We ran HSE06 hybrid DFT on Sn3WO6 (C2/c) and found that its computed lowest direct bandgap is 2.64 eV. We ran DD-RSH-CAM on orthorhombic MgH2 (No. 61) and found that its computed Eg^dir − Eg (DD-RSH-CAM) is 0.00 eV. When tetragonal Fe2Ba2OS2F2 (No. 139) is calculated with r2SCANh, the computed bandgap is 2.2 eV. When tetragonal AlGaSb2 (No. 122) is calculated with RPBE, the adsorption energy of atomic hydrogen at the GGA-RPBE level is 0.51 eV. We ran r2SCAN meta-GGA on monoclinic Ti6CN2 (No. 12) and found that its bulk modulus B0 is 169 GPa. We ran HSE06 hybrid DFT on tetragonal AlAg2BS4 (No. 82) and found that its computed bandgap is 3.2 eV. When the (001) surface of BiMg4Al3Cr4S16 (P2/m) is calculated with r2SCAN meta-GGA, the surface energy γ is 0.7 J m-2. Measurements on As4Se4 (amorphous) find a Young's modulus of 12.96 GPa. When As4Se4 (P21/c) is calculated with r2SCAN meta-GGA, the modulus of rigidity (G) is 5 GPa and the Young's modulus is 12 GPa. When Sc3AlSi2 (Cmcm) is calculated with r2SCAN meta-GGA, the modulus of rigidity (G) is 65 GPa and the Young's modulus is 158 GPa. We ran r2SCAN meta-GGA on LiMgAlSe3 (P21) and found that its hydrogenic donor binding energy is 83.1 meV, its effective Bohr radius of a hydrogenic donor is 12.7 Å and its static dielectric constant for point-charge screening is 6.9. We ran a hydrogen-like model (on r2SCAN's band mass) on Mg at an interstitial site in cubic perovskite ZrBaO3 (remark: a hydrogen-like estimate) and found that its EC − ED is 0.00 eV and its depth of the defect's deepest level from the nearer band edge is 0.01 eV. We ran HSE06+D3 on trigonal In8Mg8OSe16S3 (No. 164) and found that its atomic volume is 23 A^3/atom.